Computed values

- CuAuSe2S2 (No. 11): r2SCAN + SOC r²SCAN bandgap including SOC 0.42 eV